{"compound": "tetragonal Hg2MgSeTe2", "space_group": "I-4m2", "system": "(100) face, slab thickness = 9.2 Å", "method": "DFT-PBE", "ionization energy [eV]": 5.34}